{"compound": "gaseous Ti(OMe)⁺", "system": "triplet, cation of: methoxotitanium", "method": "ωB97X-D3(BJ)", "ZPE [eV]": 1.131, "lowest normal-mode frequency (harmonic) [1/cm]": 137, "maximum harmonic vibrational wavenumber [1/cm]": 3179}
{"compound": "gas-phase dissociative electron attachment e⁻ + Ta(SiMe3)F4 → Ta(SiMe3)F3⁻ + F", "method": "B2GP-PLYP-D3(BJ)//ωB97X-D3(BJ)", "remark": "not checked against measurements", "thermodynamic threshold energy at 0 K [eV]": 4.99}
{"compound": "the reaction Ta(NH)F4* + H* → Ta(NH)F3* + HF* on N-terminated ε-TaN(10-11)", "method": "rev-vdW-DF2", "remark": "this method missed its lab check; only an estimate, as no saddle converged; a reactant or product has no intact minimum", "E_TS − E_IS, with the reactants adsorbed separately as the initial state [eV]": 2.53}
{"compound": "Co6Ge6Zr", "space_group": "P6/mmm", "system": "r2SCAN-relaxed structure", "method": "LAK", "specific Sharvin conductance, (0001) plane [×10¹⁵ S/m²]": 0.770, "specific Sharvin conductance, (10-10) plane [×10¹⁵ S/m²]": 0.319, "specific Sharvin conductance, (11-20) plane [×10¹⁵ S/m²]": 0.325, "specific Sharvin conductance, (10-11) plane [×10¹⁵ S/m²]": 0.475}
{"compound": "the gas-phase reaction Mo(MeCp)(CO)(NO) + B(OH)(OSiH3)2 → MoH(OB(OSiH3)2)(MeCp)(CO)(NO)", "system": "second reactant: a molecular model of boron's hydroxyl; surface modeled: silica", "method": "transition-state theory with Eckart tunneling on r²SCAN-D4//ωB97X-D3(BJ)", "remark": "not checked against measurements", "log10 of the high-pressure-limit rate constant (cm³ molecule⁻¹ s⁻¹) at 100 °C": -11.8, "log10 of the high-pressure-limit rate constant (cm³ molecule⁻¹ s⁻¹) at 200 °C": -12.7, "log10 of the high-pressure-limit rate constant (cm³ molecule⁻¹ s⁻¹) at 300 °C": -13.3, "log10 of the high-pressure-limit rate constant (cm³ molecule⁻¹ s⁻¹) at 400 °C": -13.8}
{"compound": "zinc blende silicon carbide", "system": "V_{Si}–O_{C} complex, 3C polytype, charge 0, spin 1, about C3v symmetry, nucleus: Si with 4 C at 1.83 to 1.91 Å, 1.83 Å from the atom with the most spin, mean of 3 alike", "method": "DFT-HSE06", "remark": "the isotropic part lacks core polarization", "²⁹Si HFC A_xx (principal value of smallest magnitude) [MHz]": 12.6, "²⁹Si principal hyperfine coupling constant (intermediate in magnitude) [MHz]": 12.7, "²⁹Si principal hyperfine coupling constant of largest magnitude [MHz]": 13.0}
{"compound": "alpha-aluminum oxide", "space_group": "R-3c", "system": "point defect K_{Al}", "method": "DD-RSH-CAM", "d_min(K–O), q = +3 [angstrom]": 2.16, "K displacement from the ideal lattice site, charge state +3 [angstrom]": 0.54, "d_min(K–O), q = +2 [angstrom]": 2.16, "K displacement from the ideal lattice site, charge state +2 [angstrom]": 0.51, "d_min(K–O), q = +1 [angstrom]": 2.17, "K displacement from the ideal lattice site, charge state +1 [angstrom]": 0.51}
{"compound": "2-atom antimony cluster on an unsupported MoS2 monolayer with one out of 16 upper-layer S atoms missing", "system": "putative global minimum, unreacted with the surface", "method": "r²SCAN+rVV10", "remark": "this method missed its lab check", "mean adsorption energy per atom relative to free atoms (positive = exothermic) [eV]": 2.39}
{"compound": "gas-phase dissociation MoCp2Cl2 → MoCpCl2 + Cp", "method": "PBE0-D3(BJ)//ωB97X-D3(BJ)", "remark": "not checked against measurements", "BDE(0 K) [eV]": 2.46}
{"compound": "tetragonal P42/nmc ZrO2 co-doped with La on 3.12% of cation sites and Cl on 1.56% of anion sites", "system": "σ = 0, single SQS configuration, Zr31LaO63Cl", "method": "DFT-r2SCAN", "remark": "the same calculation in r2SCAN+rVV10 missed its lab check; the tetragonal cell is distorted, and is tetragonal only on average; functionals disagree widely", "direction-averaged clamped-strain static permittivity": 43.1, "lowest eigenvalue of the clamped static dielectric tensor": 19.2, "intermediate principal value of the clamped static dielectric tensor": 49.8, "highest principal component of the static clamped-strain permittivity": 60.5}
{"compound": "gas-phase ion-pair process e⁻ + CF3CH2OCF2CHF2 → CHF2CF2OCH2⁺ + CF3⁻ + e⁻", "system": "parent molecule: 1,1,2,2-tetrafluoroethyl 2,2,2-trifluoroethyl ether", "method": "PBE0-D3(BJ)//ωB97X-D3(BJ)", "remark": "not checked against measurements", "thermodynamic threshold energy at 0 K [eV]": 10.30}
{"compound": "wurtzite AlN with Sc on 29.2% of the cation sites", "system": "stress-free, one quasi-random Al34Sc14N48 cell", "method": "DFT (LDA)", "lattice constant a [angstrom]": 3.221, "lattice constant c [angstrom]": 4.941}
{"compound": "clean Cu(111)", "system": "Cl atom (bonded to Mo) of intact adsorbed MoCl5, surface coverage 1.14 nm⁻²", "method": "PBEsol ΔSCF on r²SCAN+rVV10 geometries", "remark": "its lab check passed, but had no case like this; a charge-transfer final state, so the main line may lie higher; may include a change of magnetic state", "Cl 2p3/2 BE (vs. E_F, one-point calibration to experiment) [eV]": 197.44}
{"compound": "(01-12) InF3 surface", "system": "ligand transfer F* + SiCl4 → Cl* + SiFCl3, which hands Cl to a top In atom (originally bonded to 6 F), periodic surface cell, 1.17 nm² in area", "method": "transition-state theory on ωB97M-V//r²SCAN+rVV10", "remark": "r2SCAN+rVV10 missed its lab check on barriers", "base-10 logarithm of the forward rate per unoccupied site in s⁻¹, from the gas at 1 Torr, 150 °C": 1.9, "base-10 logarithm of the forward rate per unoccupied site in s⁻¹, from the gas at 1 Torr, 250 °C": 1.8, "base-10 logarithm of the forward rate per unoccupied site in s⁻¹, from the gas at 1 Torr, 350 °C": 1.8, "log10(k/s⁻¹) from the adsorbed state at 150 °C": 8.2, "log10(k/s⁻¹) from the adsorbed state at 250 °C": 8.9, "log10(k/s⁻¹) from the adsorbed state at 350 °C": 9.5}
{"compound": "Sr–In pair (neutral atoms, isolated)", "system": "spin-polarized (unrestricted), lowest state found", "method": "scalar-relativistic ωB97M-V", "remark": "unlike r2SCAN's", "twice the total spin projection (2S_z) at 0.4 Å": 1, "twice the total spin projection (2S_z) at 0.6 Å": 3, "twice the total spin projection (2S_z) at 1.6 Å": 1, "twice the total spin projection (2S_z) at 2.8 Å": 1}
{"compound": "bulk GaAs (F-43m) in which 1.56% of the arsenic sites are occupied by tellurium (impurity density 3.4×10²⁰ cm⁻³)", "system": "periodic neutral impurities, r2SCAN lattice of the undoped host, spin-orbit coupling neglected", "method": "DFT-r2SCAN", "remark": "not checked against measurements", "relative band velocity at E_F (doped/undoped, with the dopant-array band-folding correction)": 1, "spectral weight retained by the unfolded band at E_F [%]": 99, "Te-projected weight of the band at E_F [%]": 1.0, "percentage contribution of the replaced atom to the undoped band at the Fermi level [%]": 0.6}
{"compound": "CCH2OH adsorbed on Ru(0001)", "method": "rev-vdW-DF2", "adsorbate net charge from Bader charge analysis [e]": -0.47, "adsorbate-induced work function change, one adsorbate per 1.02 nm² [eV]": -0.57, "upper end of the adsorbate's harmonic vibrational spectrum [1/cm]": 3511}
{"compound": "O2 on S's site in free-standing monolayer 1T-SnS2", "method": "dielectric-dependent range-separated hybrid r²SCAN", "remark": "one charge is never the lowest in HSE06 (negative U); such values missed their lab check", "(2+/+) CTL above the VBM [eV]": 1.16, "(2+/+) CTL below the CBM [eV]": 2.42, "ε(+2/+1) vs. vacuum [eV]": -6.86, "(+/0) CTL above the VBM [eV]": 0.86, "donor ionization energy (+/0) [eV]": 2.72, "ε(+1/0) vs. vacuum [eV]": -7.16}
{"compound": "a-SiO2 slab with 4.1 surface OH per nm²", "system": "reaction O-H* + HfCl4 → O-HfCl3* + HCl at a full inhibitor layer of tris(dimethylamino)(methyl)silane (bound by SiMe(NMe2)3 + H* → SiC5H15N2* + C2H7N; 1.4 per nm²), less one molecule per cell,, 1.45 nm² surface unit cell, gas-phase pressure of 10 Pa", "method": "transition-state theory on r²SCAN+rVV10", "remark": "not checked against measurements; one patch of a glass that a learned potential made; the slab has a lower form; with estimated vibrations", "log10 of net reaction events per site per second at 150 °C, disregarding competing reactions": 4.1, "log10 of net reaction events per site per second at 250 °C, disregarding competing reactions": 4.1, "log10 of net reaction events per site per second at 350 °C, disregarding competing reactions": 4.1}
{"compound": "In-Ga-Zn oxide (amorphous, 3:1:2 metal atomic ratio)", "system": "O atom (neighbours Ga at 1.85 Å (which has 4 O), Zn at 2.06 Å (4 O), In at 2.08 Å (5 O)), defect-free quenched configuration #6", "method": "r²SCAN ΔSCF", "remark": "not checked against measurements; a learned potential made the glass", "O 1s core-level shift (CLS) from the mean O binding energy in the pristine film [eV]": 0.30}
{"compound": "Na_i in amorphous Ta50N32O18", "system": "optimized from starting points in the largest free-volume pockets, avg. over sites", "method": "RPBE on r²SCAN geometries", "remark": "the same calculation in r2SCAN missed its lab check; a learned potential made the glass; the glass settled further at some sites; a lower path may be missing; single hops understate the barrier to diffusion", "lowest single-hop migration barrier [eV]": 2.71, "solution energy at the saddle point of the lowest-barrier hop, relative to bulk Na [eV]": 2.21}
{"compound": "cubic indium(III) arsenide", "space_group": "F-43m", "system": "point defect Ca_{In}, defect charge of -1", "method": "DFT-PBEsol", "remark": "the host's gap nearly or wholly closes in this functional", "stretching force constant between calcium and each of its 4 nearest arsenic atoms [eV/Å²]": 4.6}
{"compound": "RuTi", "space_group": "Pm-3m", "system": "cobalt diffusion via vacancies, replacing titanium, paired with a vacancy on the Ti sublattice, rich limits from elemental solids or vacancy formation energy falling to zero, secondary compounds ignored", "method": "RPBE on r²SCAN geometries", "remark": "the same calculation in r2SCAN missed its lab check; an upper bound; diffusion in real samples may be far faster", "diffusion activation energy at the equilibrium vacancy concentration under Ru-rich conditions [eV]": 4.58, "diffusion activation energy at the equilibrium vacancy concentration under Ti-rich conditions [eV]": 6.06}
{"compound": "CH3N(CH3)CH2C(CH3)O(ads) → CH3N(CH3)CHC(CH3)O(ads) + H(ads) on Ni-terminated δ-Ni2Si(100) (axes b < a < c)", "method": "harmonic transition-state theory on r²SCAN+rVV10//rev-vdW-DF2", "remark": "the same calculation in rev-vdW-DF2 missed its lab check on barriers", "log10 of the forward rate coefficient in s⁻¹ at 200 °C": 6.2, "log10 of the forward rate coefficient in s⁻¹ at 300 °C": 7.6, "log10 of the forward rate coefficient in s⁻¹ at 400 °C": 8.6, "log10 of the site-normalized backward rate constant in s⁻¹ at unit coverages, 300 °C": 6.3, "log10 of the reaction probability per incident gas molecule at 300 °C": 0.0}